[GGA-PBE] Zn4S3Se(010) surface (No. 8), 7.8 Å slab: mean NN distance = 2.315 Å, slab thickness between the outermost nuclei = 6.460 Å, minimum distance between any two atoms = 2.278 Å
[WC] LaNi2B2C(100) surface (No. 139), 7.5 Å slab: computed band gap Eg = 0.00 eV
[PBE+D3] Mg3ZnS4 (No. 221): V/N = 17.6 Å3/atom
[GGA-PBEsol] TiCoNiSi6 (P3m1), Ge substituting for Si (next to 3 Co, 6 Si and 1 Ti), 1 in 24 (remark: doubtful: it includes the strain energy of another functional's geometry): substitutional energy = 0.65 eV
[GGA-PBE] AlIn3N4 (Pm-3m) (remark: doubtful: it includes the strain energy of another functional's geometry): E_f = -0.04 eV atom⁻¹
[r²SCAN] Ga2NAs (No. 156), point defect Va_Ga (q = 0) (4-fold site), calculated in a cell of 36 atoms: maximum change in position of a host atom = 0.424 Å
[r²SCAN] WS2O (P4/mmm): V/N = 20.8 Å3/atom
[LDA] WSSe (P-3m1), sheet, 3 layers (remark: doubtful): electron affinity χ = 4.54 eV